Simulation summary

Compound; Space group; System; Theory; Result
HfTiO4; P-1; -; r²SCANh; volume 10.8 Å3/atom
cristobalite-like BPO4; -; temperature: 300; Boltzmann equation in PET-MAD, on a structure that the potential relaxed and DFT didn't; "coherence fraction κC/κL at 300 K (MLIP, BTE) 0.49 %; four-phonon scattering fraction for heat-carrying phonons at 300 K (BTE, MLIP) 9.0 %; cutoff MFP giving half of the total lattice thermal conductivity at 300 K by the BTE with a machine-learned force field 41.9 nm; phonon thermal conductivity along a at 300 K from the BTE with MLIP force constants 47.71 W/(m·K); κph,b (300 K, MLIP + BTE) 47.71 W/(m·K); lattice thermal conductivity κL in the c direction at 300 K from the phonon BTE with a machine learning interatomic potential 40.64 W/(m·K)"
BeGaBO4; No. 146; -; r²SCAN; E_compound − E_competing phases 16 meV/atom
marcasite-type RuP2; Pnnm; temperature: 600, bands: hse06, doping: 21; Boltzmann transport at a constant relaxation time (r²SCAN's bands fitted to HSE06's, with spin-orbit coupling); "Seebeck coefficient at 600 K and an electron concentration of 10²¹ cm⁻³ in the constant relaxation time approximation -70 μV/K; conductivity effective mass m*c at 600 K for an electron concentration of 10²¹ cm⁻³ 0.73 m0; electron complexity factor at 600 K and n = 10²¹ cm⁻³ 2.1; peak thermoelectric power factor (PF) for electrons at 600 K with a constant relaxation time of 10 fs 21.5 μW/(cm K²); doping-optimised n-type power factor along the most favourable axis at 600 K for a 10 fs scattering time 26.7 μW/(cm K²); n-type power factor anisotropy at 600 K (best-axis peak over worst-axis value at the same doping) 2.2"
Ga2Nb4O13; No. 12; (110)-oriented surface; r²SCAN; surface energy σ 0.77 J/m²
Sc5As4Se; No. 87; -; r²SCAN+rVV10, harmonic; "lowest zone-centre optical mode frequency calculated with r2SCAN (negative if imaginary) 115 1/cm; largest vibrational wavenumber at the Brillouin-zone centre (r2SCAN, LO shift omitted) 253 1/cm; minimum r2SCAN phonon frequency at cell-doubling zone-boundary points (negative if imaginary) 77 1/cm; softest unstable phonon frequency calculated with the r2SCAN functional (negative, or 0 if there is none) 0 1/cm; upper limit of the r2SCAN phonon spectrum 282 1/cm; first moment of the normalized r2SCAN phonon density of states 187 1/cm"
Ag3Cu3P2S8; No. 1; -; strained cells' stresses (r²SCAN); longitudinal elastic constant supplied to AMSET 102 GPa
ZnGa3HfN5; R3m; temperature: 300; r²SCAN+rVV10; κL along c at 300 K (r2SCAN-BTE) 11.33 W/(m·K)